First-principles data

formula & symmetry & system & functional & remark & result \\
\hline
hydrogen interstitial close to the amorphous Al$_2$O$_3$/amorphous In$_3$GaZn$_2$O$_8$ interface & - & distance to interface 1 = 2.5 Å, in a-In$_3$GaZn$_2$O$_8$, CN(O) = 1 at q = +1, CN(O) = 1 at q = -1 & HSE06 hybrid DFT & one site in one model; one charge is only metastable; the glass itself may hold the carrier; the H stays a proton, with its electrons on the stack's own atoms; this method missed its lab check; includes rebonding & mass-weighted structural difference between the equilibrium geometries in charge states +1 and -1 14.1 amu^½ Å \\
carbon & Fd$\bar{3}$m & substitutional Fe impurity (Fe$_{C}$), μ$_{tot}$(q = +1) = 1 μB, μ$_{tot}$(q = 0) = 0 μB & HISS & - & generalised configuration coordinate offset ΔQ between the +1 and 0 charge states 0.19 amu^½ Å; maximum atomic displacement between charge states +1 and 0 0.02 Å \\
an O vacancy near the interface of orthorhombic Hf0.5Zr0.5O2(100) on amorphous SiO2 & - & 5.7 Å into the orthorhombic Hf0.5Zr0.5O2 from interface 2, at a site bonded to 2 Hf + 1 Zr & HSE06 hybrid DFT & one site in one model; the defect moves or rebonds away from this site; this method missed its lab check; includes rebonding & mass-weighted structural difference between the equilibrium geometries in charge states +2 and 0 13.6 amu^½ Å \\
β-Si3N4 & P63/m & Cd on Si's site, net spin 1 μB at charge -1 and 0 μB at charge -2 & DD-r2SCAN & - & generalised configuration coordinate offset ΔQ between the -1 and -2 charge states 1.38 amu^½ Å; maximum atomic displacement between charge states -1 and -2 0.10 Å \\
monoclinic ZrO2 & P21/c & Rh on Zr's site, net spin 0 μB at charge -1 and 1 μB at charge -2 & HISS & one charge is never the lowest (negative U) & generalised configuration coordinate offset ΔQ between the -1 and -2 charge states 2.41 amu^½ Å; maximum atomic displacement between charge states -1 and -2 0.29 Å \\
low quartz (silicon dioxide) & - & substitutional Os impurity at the Si site (Os$_{Si}$), μ$_{tot}$(q = +1) = 1 μB, μ$_{tot}$(q = 0) = 0 μB & HSE06 hybrid DFT & the spin is unsure & generalised configuration coordinate offset ΔQ between the +1 and 0 charge states 3.31 amu^½ Å; maximum atomic displacement between charge states +1 and 0 0.27 Å \\
oxygen vacancy (V_O) close to the interface between amorphous SiO$_2$ and amorphous InGaZnO$_4$ & - & layer: amorphous InGaZnO$_4$, distance from interface 2: 1.2 Å, bonded atoms: 3 In & HSE06 hybrid DFT & one site in one model; one charge is only metastable; the glass itself may hold the carrier; not converged with the cell's size; an unsure charge correction; this method missed its lab check; includes rebonding & mass-weighted structural difference between the equilibrium geometries in charge states 0 and -2 31.9 amu^½ Å \\
monoclinic hafnium dioxide & P2$_1$/c & substitutional Cr impurity at the Hf site (Cr$_{Hf}$), μ$_{tot}$(q = +2) = 2 μB, μ$_{tot}$(q = +1) = 1 μB & DD-r2SCAN & the same atoms are lower as another defect & generalised configuration coordinate offset ΔQ between the +2 and +1 charge states 3.75 amu^½ Å; maximum atomic displacement between charge states +2 and +1 0.26 Å \\
IGZO & P2/m & O vacancy next to a substitutional Al impurity at the Zn site (V$_{O}$–Al$_{Zn}$), cation-ordered structure, O site coordinated by 3 In + 1 Zn (mean distance 2.12 Å), total magnetic moment 0 μB for q = +3 and 1 μB for q = +2 & HISS & one charge is never the lowest (negative U); the pair isn't bound at some charges & generalised configuration coordinate offset ΔQ between the +3 and +2 charge states 3.82 amu^½ Å; maximum atomic displacement between charge states +3 and +2 0.18 Å \\
wurtzite GaN & P63mc & Na on Ga's site, net spin 1 μB at charge -1 and 0 μB at charge -2 & HSE06 hybrid DFT & - & generalised configuration coordinate offset ΔQ between the -1 and -2 charge states 1.64 amu^½ Å; maximum atomic displacement between charge states -1 and -2 0.10 Å \\
beta-gallia & - & substitutional As impurity at the O site (As$_{O}$), O site type: 4 × Ga at mean 2.01 Å, spin polarization 0 μB at q = +5 and 1 μB at q = +4 & HISS & it has rearranged away from the named sites; the same atoms are lower as another defect; one charge is never the lowest (negative U); an unsure charge correction & generalised configuration coordinate offset ΔQ between the +5 and +4 charge states 4.06 amu^½ Å; maximum atomic displacement between charge states +5 and +4 0.32 Å \\
α-aluminium oxide & R$\bar{3}$c & interstitial Rh (Rh$_{i}$), μ$_{tot}$(q = +1) = 2 μB, μ$_{tot}$(q = 0) = 1 μB & DD-r2SCAN & - & generalised configuration coordinate offset ΔQ between the +1 and 0 charge states 5.69 amu^½ Å; maximum atomic displacement between charge states +1 and 0 0.47 Å \\
4H-silicon carbide & - & substitutional Mn impurity at the Si site (Mn$_{Si}$), at the k site of Si, total magnetic moment 3 μ_B for q = 0 and 4 μ_B for q = -1 & r2SCAN meta-GGA & - & generalised configuration coordinate offset ΔQ between the 0 and -1 charge states 0.71 amu^½ Å; maximum atomic displacement between charge states 0 and -1 0.09 Å \\
silicon & - & interstitial H next to a substitutional Pt impurity (H$_{i}$–Pt$_{Si}$), μ$_{tot}$(q = +1) = 0 μB, μ$_{tot}$(q = 0) = 1 μB & HISS & - & generalised configuration coordinate offset ΔQ between the +1 and 0 charge states 3.70 amu^½ Å; maximum atomic displacement between charge states +1 and 0 0.60 Å \\
H interstitial close to the Ge(001)/GeO$_2$ interface & - & d = 1.7 Å from interface 1 into a-GeO$_2$, bonding: 1 O (q = +1), 1 H (q = -1) & HSE06 hybrid DFT & one site in one model; a metastable level; its rebonding leaves an atom further out short of a bond; the defect moves or rebonds away from this site; the H stays a proton, with its electrons on the stack's own atoms; its depth differs with its charge; this method missed its lab check; includes rebonding & mass-weighted structural difference between the equilibrium geometries in charge states 0 and -1 11.9 amu^½ Å \\
H interstitial near the Al$_2$O$_3$/GaN(0001) interface & - & Ga-face (0001) GaN/amorphous Al$_2$O$_3$ interface 1, 3.7 Å on the a-Al$_2$O$_3$ side, bonded to 1 O in charge state +1, to 2 Al in charge state -1 & HSE06 hybrid DFT & one site in one model; one charge is only metastable; its depth differs with its charge; this method missed its lab check; includes rebonding & mass-weighted structural difference between the equilibrium geometries in charge states +1 and 0 5.7 amu^½ Å \\
germanium & - & substitutional Se impurity (Se$_{Ge}$), μ$_{tot}$(q = +1) = 1 μB, μ$_{tot}$(q = 0) = 0 μB & HSE06 hybrid DFT & - & generalised configuration coordinate offset ΔQ between the +1 and 0 charge states 0.48 amu^½ Å; maximum atomic displacement between charge states +1 and 0 0.01 Å \\
zinc(II) oxide & - & substitutional N impurity at the O site (N$_{O}$), μ$_{tot}$(q = 0) = 1 μB, μ$_{tot}$(q = -1) = 0 μB & r2SCAN meta-GGA & this level is far from its measurements & generalised configuration coordinate offset ΔQ between the 0 and -1 charge states 2.06 amu^½ Å; maximum atomic displacement between charge states 0 and -1 0.09 Å \\
c-indium sesquioxide & - & substitutional Cu impurity at the In site (Cu$_{In}$), In site, CN = 6 (O), d$_{avg}$ = 2.18 Å, M = 2 μB (q = 0), 1 μB (q = -1), metastable at q = -1 & HISS & - & generalised configuration coordinate offset ΔQ between the 0 and -1 charge states 2.52 amu^½ Å; maximum atomic displacement between charge states 0 and -1 0.30 Å \\
oxygen interstitial close to the amorphous HfO$_2$/amorphous SiO$_2$ interface & - & 1.8 Å into the amorphous HfO2 from interface 2, bonded to 4 Hf at charge +2, bonded to 2 Hf + 1 Si at charge -2 & HSE06 hybrid DFT & one site in one model; includes a wider rearrangement of the stack; the defect moves or rebonds away from this site; not converged with the cell's size; this method missed its lab check; includes rebonding & mass-weighted structural difference between the equilibrium geometries in charge states +2 and 0 12.7 amu^½ Å \\
wurtzite AlN & P63mc & vacancy of N, net spin 1 μB at charge +2 and 0 μB at charge +1 & HISS & - & generalised configuration coordinate offset ΔQ between the +2 and +1 charge states 2.79 amu^½ Å; maximum atomic displacement between charge states +2 and +1 0.43 Å \\
oxygen interstitial close to the amorphous Al$_2$O$_3$/amorphous InGaZn$_4$O$_7$ interface & - & a-Al$_2$O$_3$, distance to interface 2 = 1.4 Å, q = +1: bonds to 2 Al + 1 In, q = -2: bonds to 2 Al + 1 In & HSE06 hybrid DFT & one site in one model; the glass itself may hold the carrier; the defect moves or rebonds away from this site; its depth differs with its charge; this method missed its lab check; includes rebonding & mass-weighted structural difference between the equilibrium geometries in charge states 0 and -2 22.0 amu^½ Å \\
near-interface O vacancy in SiO$_2$/Si(111) & - & layer: amorphous SiO$_2$, distance from interface 2: 3.8 Å, bonded atoms: 2 Si & HSE06 hybrid DFT & one site in one model; one charge is only metastable; this method missed its lab check; includes rebonding & mass-weighted structural difference between the equilibrium geometries in charge states +1 and 0 13.0 amu^½ Å \\
hydrogen interstitial close to the amorphous HfO$_2$/amorphous In$_3$GaZn$_2$O$_8$ interface & - & d = 0.1 Å from interface 2 into a-HfO$_2$, bonding: 1 O (q = +1), 1 Hf + 1 In (q = -1) & HSE06 hybrid DFT & one site in one model; a metastable level; its depth differs with its charge; this method missed its lab check; includes rebonding & mass-weighted structural difference between the equilibrium geometries in charge states 0 and -1 7.6 amu^½ Å \\